Computed values

Pd8Ag in I4/mmm
functional: HSE
formation energy from the elements: -0.03 eV atom⁻¹

BaHgIn3 in I-4m2
functional: LDA
remark: doubtful: it includes the strain energy of another functional's geometry
formation energy from the elements: -0.46 eV atom⁻¹

Zr2VMo in R-3m
functional: rev-vdW-DF2
remark: doubtful: it includes the strain energy of another functional's geometry
formation energy from the elements: 0.10 eV atom⁻¹

TiVC in I41md
functional: r²SCAN+SOC
formation energy from the elements: -0.63 eV atom⁻¹

ZrPtSSe3 in Pm
functional: r²SCAN+D3(BJ)
formation energy from the elements: -0.97 eV atom⁻¹

In8PAs5Sb2 in R3m
functional: r²SCAN
formation energy from the elements: -0.32 eV atom⁻¹

RhPSe in P2_13
functional: PET-OMAD-S (machine-learned potential)
formation energy from the elements: -0.72 eV atom⁻¹

CuAsO4 in I-4
functional: r²SCAN
remark: doubtful: two programs disagree under PBEsol
formation energy from the elements: -0.91 eV atom⁻¹

Ag2CdSiS3Te in Cm
functional: HSE
formation energy from the elements: -0.48 eV atom⁻¹

Mo2PtRh in Cmmm
functional: GGA-PBEsol
formation energy from the elements: -0.26 eV atom⁻¹

CaMg2AsBi in P3m1
functional: r²SCAN
formation energy from the elements: -0.88 eV atom⁻¹

Ti6Ga2C in P-62m
functional: r²SCAN+SOC
formation energy from the elements: -0.52 eV atom⁻¹

CrCoPt2 in P4/mmm
functional: MACE-MPA-0 (machine-learned potential)
formation energy from the elements: -0.17 eV atom⁻¹

CaCd2Zn2S5 in R3m
functional: GGA-PBEsol
formation energy from the elements: -0.91 eV atom⁻¹

RhCu2 in Immm
functional: GGA-PBEsol
formation energy from the elements: 0.10 eV atom⁻¹

In2AlNSb2 in I-4m2
functional: MACE-MPA-0 (machine-learned potential)
formation energy from the elements: 0.11 eV atom⁻¹